First-principles data

CaZnF<sub>4</sub> (space group Cmmm, orthorhombic), silver substituting for calcium, site fraction 1/4 by PBEsol → total magnetic moment per cell 1 μ_B, largest local spin magnetic moment μ<sub>spin</sub> 0.540 μ_B
ordered Hf<sub>0.5</sub>Zr<sub>0.5</sub>Se<sub>2</sub> (space group P-3m1, trigonal), antimony substituting for selenium (next to 3 Hf), site fraction 1/16 by PBE0 (remark: doubtful) → total magnetic moment per cell 0.500 μ_B, largest local spin magnetic moment μ<sub>spin</sub> 0.035 μ_B
H<sub>2</sub>CdO<sub>2</sub> (space group P-3m1, trigonal), neutral vacancy on the cadmium sublattice, 45-atom supercell, -1.6% in-plane biaxial strain, (0001)-oriented in the ordered crystal's frame by rSCAN → total magnetic moment per cell 2 μ_B, largest local spin magnetic moment μ<sub>spin</sub> 0.174 μ_B
YAl<sub>2</sub>N<sub>3</sub> (space group Cmc2<sub>1</sub>, orthorhombic), zinc substituting for aluminum, 25% Zn doping by LDA → total magnetic moment per cell 0.937 μ_B, largest local spin magnetic moment μ<sub>spin</sub> 0.263 μ_B
In<sub>6</sub>TeSe<sub>3</sub>S<sub>2</sub>, bismuth substituting for sulfur in a sheet, site fraction 1/6 by PBE+D4 (remark: doubtful: the moment doesn't fit the electron count, so bands are partly filled on this k-mesh) → total magnetic moment per cell 0.552 μ_B, largest local spin magnetic moment μ<sub>spin</sub> 0.185 μ_B
ordered HfS<sub>1.6</sub>Se<sub>0.4</sub> (space group P-3m1, trigonal), iodine substituting for selenium, site fraction 1/6 by PBE (remark: doubtful) → total magnetic moment per cell 0.000 μ_B, largest local spin magnetic moment μ<sub>spin</sub> 0.000 μ_B
In2AlAs3 (space group P3m1), neutral As vacancy (next to 4 In), 24-atom cell by PBE (remark: doubtful: the moment doesn't fit the electron count, so bands are partly filled on this k-mesh) → total magnetic moment per cell 0.777 μ_B, largest local spin magnetic moment μ<sub>spin</sub> 0.036 μ_B
InGaO<sub>3</sub> (space group R32, rhombohedral), nitrogen substituting for oxygen (next to 2 Ga and 2 In), 16.7% N doping by PBEsol → total magnetic moment per cell 1 μ_B, largest local spin magnetic moment μ<sub>spin</sub> 0.488 μ_B
ordered Cd<sub>0.5</sub>Zn<sub>0.5</sub>SnO<sub>3</sub> (space group R3, rhombohedral), neutral vacancy on the zinc sublattice, supercell size: 40 atoms by PBEsol → total magnetic moment per cell 2.001 μ_B, largest local spin magnetic moment μ<sub>spin</sub> 0.132 μ_B
ordered Sn<sub>0.125</sub>Si<sub>0.875</sub> (space group Cmm2, orthorhombic), neutral copper interstitial, supercell size: 24 atoms by revPBE (remark: doubtful) → total magnetic moment per cell 0.000 μ_B, largest local spin magnetic moment μ<sub>spin</sub> 0.000 μ_B
ZrSn<sub>4</sub>S<sub>10</sub> (space group P-3m1, trigonal), neutral tin self-interstitial, supercell size: 45 atoms by LDA (remark: doubtful) → total magnetic moment per cell 0.000 μ_B
ordered GaSe<sub>0.5</sub>S<sub>0.5</sub> (space group P-6m2, hexagonal), cadmium substituting for gallium (next to 1 Ga and 3 Se), site fraction 1/16 by r2SCAN (remark: doubtful: the moment doesn't fit the electron count, so bands are partly filled on this k-mesh) → total magnetic moment per cell 0.590 μ_B, largest local spin magnetic moment μ<sub>spin</sub> 0.033 μ_B
ordered Al<sub>1.5</sub>Ga<sub>0.5</sub>O<sub>3</sub> (space group Cm, monoclinic), nitrogen substituting for oxygen (site 3 of 6), site fraction 1/24 by r2SCAN → total magnetic moment per cell 1 μ_B, largest local spin magnetic moment μ<sub>spin</sub> 0.526 μ_B
SnGe3Si2N8 (space group Pm), Al substituting for Ge (site 1 of 3), 1 in 6 by PBEsol+U (remark: doubtful: the moment doesn't fit the electron count, so bands are partly filled on this k-mesh) → total magnetic moment per cell 0.638 μ_B, largest local spin magnetic moment μ<sub>spin</sub> 0.178 μ_B
ordered LiTa<sub>0.5</sub>Nb<sub>0.5</sub>O<sub>3</sub> (space group R3, rhombohedral), hafnium substituting for tantalum, site fraction 1/4 by PBEsol → total magnetic moment per cell 1 μ_B, largest local spin magnetic moment μ<sub>spin</sub> 0.098 μ_B
6H-zinc(II) sulfide, chlorine substituting for sulfur (site 2 of 3), 16.7% Cl doping by r2SCAN (remark: doubtful) → total magnetic moment per cell 0.225 μ_B, largest local spin magnetic moment μ<sub>spin</sub> 0.045 μ_B
MgCdZnO<sub>3</sub> (space group Cm, monoclinic), nickel substituting for zinc, site fraction 1/6 by r2SCAN+rVV10 → total magnetic moment per cell 2.058 μ_B, largest local spin magnetic moment μ<sub>spin</sub> 1.591 μ_B
nickel monoxide (space group R-3m, rhombohedral), neutral lithium interstitial, supercell size: 28 atoms by AM05 (remark: doubtful: the moment doesn't fit the electron count, so bands are partly filled on this k-mesh) → total magnetic moment per cell 0.812 μ_B, largest local spin magnetic moment μ<sub>spin</sub> 1.171 μ_B
6H-SiC (space group P63mc), Sb substituting for Si (site 2 of 3), 1 in 24 by vdW-DF2 (remark: doubtful) → total magnetic moment per cell 0.382 μ_B, largest local spin magnetic moment μ<sub>spin</sub> 0.041 μ_B
Pb2HfZrO6 (space group R3m), neutral Pb vacancy (site 2 of 2), 30-atom cell by PBE (remark: doubtful: the moment doesn't fit the electron count, so bands are partly filled on this k-mesh) → total magnetic moment per cell 1.854 μ_B, largest local spin magnetic moment μ<sub>spin</sub> 0.237 μ_B
B<sub>2</sub>AlN<sub>3</sub> (space group P3m1, trigonal), silicon substituting for boron (site 2 of 4), 6.25% Si doping by PBE (remark: doubtful) → total magnetic moment per cell 0.130 μ_B, largest local spin magnetic moment μ<sub>spin</sub> 0.018 μ_B
ilmenite-type ZnGeO3 (space group R-3), neutral Ge vacancy, 40-atom cell by PBEsol → total magnetic moment per cell 4 μ_B, largest local spin magnetic moment μ<sub>spin</sub> 0.395 μ_B
6H-lead diiodide, tellurium substituting for iodine (site 3 of 6), site fraction 1/24 by PBEsol → total magnetic moment per cell 1 μ_B, largest local spin magnetic moment μ<sub>spin</sub> 0.486 μ_B
potassium chloride, tellurium substituting for chlorine, site fraction 1/16 by PBEsol → total magnetic moment per cell 1 μ_B